Simulation summary

With hybrid DFT (HSE06), we obtain for F on Se's site in Ag2CdSiSe3S (Cm) (site 2a at 0.67 0 0.24) a (+/0) thermodynamic transition level above the valence band edge of 1.49 eV and a (+/0) thermodynamic transition level below the conduction band edge of 0.02 eV. With r²SCAN with HSE06 band edges, we obtain for O-site Cl (Cl_{O}) in orthorhombic Zr₂WO₄(PO₄)₂ (Wyckoff position 8d at (0.15, 0.04, 0.93), chemical potential limit that minimizes the defect formation energy) a defect formation energy at mid-gap of 1.21 eV.